First-principles data

r²SCAN predicts that the Ag-Au-In compound Ag3Au3In (Imm2, #44) has an average volume per atom of 18.1 Å³ per atom.
r²SCAN+DMFT at 600 K with a fixed double counting, paramagnetic gives calcium copper vanadium oxide (CaCu3V4O12) (R-3, #148) (double counting: fixed, kelvin: 600) a paramagnetic DMFT band gap of 0.0 eV, a largest screened local moment along one axis from paramagnetic DMFT of 0.40 μ_B and a maximum instantaneous local moment along a single axis (DMFT) of 1.59 μ_B.
r²SCAN predicts that the (103) facet of rhenium technetium silicide (ReTc2Si) (P4/mmm, #123) has a surface energy σ of 2.60 J m⁻².
r²SCAN predicts that gallium arsenate (Cmmm, #65) has a calculated bandgap energy of 1.58 eV.
r²SCAN+rVV10 predicts that ordered Ge0.5Si0.5Se (P2_1/m, #11) has an enthalpy of formation of -0.26 eV per atom.
HSE06 gives Mg2SbN3 (P42/mnm) a calculated E_g^dir of 2.79 eV, a volumetric mass density of 4.20 g/cm³ and an E_hull (compound itself excluded from the hull) of 82 meV atom⁻¹.
strained cells' levels (r²SCAN, without spin-orbit coupling) predicts that α-GeTe (R3m) (temperature: 900, bands: hse06, carriers: electrons, doping: 19) has an electron deformation potential of 2.5 eV.
r²SCAN predicts that the (110) facet of zirconium sulfide (Zr6S) (F222, #22) has a surface energy σ of 1.61 J m⁻².